Simulation summary

Calculations on In₃AlSbAs₃ in No. 25 with MS2 (remark: doubtful: it includes the strain energy of another functional's geometry) yield an energy of formation of -0.24 eV per atom. With LDA, we obtain for Ba₂Ga₄Te₃Se₅ in No. 6 an energy of formation of -0.95 eV per atom. With r2SCAN+D3(BJ)-ATM, we obtain for K₂MgGeS₄ in No. 121 an energy of formation of -1.31 eV per atom. Calculations on AgCuSn2 in P4/mmm with HSE06 yield an energy of formation of 0.14 eV per atom. With MACE-MPA-0 (machine-learned potential), we obtain for PtNiSi in P4/nmm an energy of formation of -0.62 eV per atom. Calculations on Ag₂CuAsSe₄ in No. 82 with r2SCAN yield an energy of formation of -0.14 eV per atom. Calculations on W₃N in No. 182 with HSE06 yield an energy of formation of 0.02 eV per atom. Calculations on dicesium pentafluoroaluminate in No. 123 with PBEsol yield an energy of formation of -3.27 eV per atom. Calculations on ordered SbSe₁.₅S₀.₅ in No. 8 with rVV10 yield an energy of formation of -0.22 eV per atom. Calculations on Sc₄As₃Te in No. 65 with LAK (remark: doubtful: it includes the strain energy of another functional's geometry) yield an energy of formation of -1.34 eV per atom. With r2SCAN, we obtain for Cd₄Mg₂Se₃STe₂ in No. 5 an energy of formation of -0.90 eV per atom. With PBEsol, we obtain for MgCd3Te4 in I-42m an energy of formation of -0.49 eV per atom.